Simulation summary

According to r²SCAN, monoclinic GaInAg$_6$Sr$_2$ in C2/m, #12 has an ε$_2$^inter(3 eV) of 3.8 and an ε$_2$^inter(5 eV) of 3.6.

At the r2SCAN+rVV10 level, orthorhombic SnSr$_2$S$_3$ in Immm, #71 shows an effective mass of holes in the b direction of 0.14 m₀, a hole effective mass along the c axis of 4.3 m₀ and an effective hole mass parallel to a of 5.5 m₀.